Simulation summary

When N trapped at a vacancy of V in V2AlC (space group P63/mmc) is calculated with r²SCAN+rVV10 on rescaled r²SCAN geometries (remark: not checked against measurements), the log10 of the vacancy concentration per host atom required to trap 50% of the N at 100 °C is -3.0, the log10 of the vacancy concentration per host atom required to trap 50% of the N at 400 °C is -2.3 and the log10 of the vacancy concentration per host atom required to trap 50% of the N at 800 °C is -2.0.